Simulation summary

Within r2SCAN ΔSCF, a Ta atom (bonded to 1 O at 2.13 Å, 5 N at 2.22 to 2.30 Å and 1 Ta at 2.80 Å; in the electrode's outer plane) in a stack of amorphous HfO₂ film with TaN(001) top and bottom electrodes (remark: atoms' shifts narrowly missed their lab check; one small model of the interface) is found to have a Ta 4f binding-energy shift from gaseous TaF₅ (Fermi-level reference for the solid, vacuum-level reference for the gas) of -11.86 eV and a Ta 4f chemical shift from the mean binding energy in the electrode interior of -0.10 eV.